{"compound": "MgHg2Zn3Te6", "space_group": "P3m1", "system": "-2.4% uniaxial strain along [0001]", "method": "PET-OMAD-S+D3(BJ) (machine-learned potential)", "volume [Å³ per atom]": 30}
{"compound": "CoPtCu", "space_group": "Imm2", "method": "LDA", "volume [Å³ per atom]": 12}
{"compound": "NbMo2Rh", "space_group": "Ama2", "method": "PET-OMAD-S (machine-learned potential)", "volume [Å³ per atom]": 16}
{"compound": "MgTlF3 fluoroperovskite", "system": "P = 8 GPa", "method": "r²SCAN", "volume [Å³ per atom]": 13}
{"compound": "La6IrO12", "space_group": "R-3", "method": "r2SCANh", "volume [Å³ per atom]": 16}
{"compound": "Ca3GaAsO3", "space_group": "P63/mmc", "method": "r²SCAN", "volume [Å³ per atom]": 20}
{"compound": "In2AlGaTeSe3", "space_group": "Cm", "method": "HSE", "volume [Å³ per atom]": 29}
{"compound": "TaPd", "space_group": "P4/nmm", "system": "[100] axis strained uniaxially by +1.6%", "method": "SCAN", "volume [Å³ per atom]": 16}